First-principles data

At the LAK on r2SCAN geometries level, an H atom (of a hydroxyl; nearest O at 1.001 and 1.63 Å; its O has Ga at 1.86 Å (which has 4 O), Ga at 1.89 Å (4 O)) at an O vacancy holding two H (charge +2; as one H on metal and a hydroxyl; the missing O was bonded to 3 Ga; nearest metals Ga at 1.6 Å, Ga at 2.6 Å, Ga at 3.0 Å, Ga at 3.3 Å and Ga at 3.3 Å) in amorphous Ga-Zn oxide (Ga:Zn = 5:1) (remark: such values missed their lab check, which had only other elements; a learned potential made the glass) shows a C_Q(²H) of 0.191 MHz and an electric-field-gradient (EFG) asymmetry η of 0.07. At the transition-state theory with Eckart tunneling on ωB97M-V//ωB97X-D3(BJ) level, the gas-phase reaction Hf(MeCp)2(CH3)2 + SiF(OH)(OSiH3)2 → Hf(OSiF(OSiH3)2)(MeCp)2(CH3) + CH4 (second reactant: a molecular model of a silanol beside a fluoride; surface modeled: silica) (remark: not checked against measurements; overstated, as the saddle lies below the reactants) shows a log10 P_rxn (per collision, T = 100 °C, high-pressure limit) of -9.1, a log10 P_rxn (per collision, T = 200 °C, high-pressure limit) of -9.0, a log10 P_rxn (per collision, T = 300 °C, high-pressure limit) of -8.9 and a log10 P_rxn (per collision, T = 400 °C, high-pressure limit) of -8.9.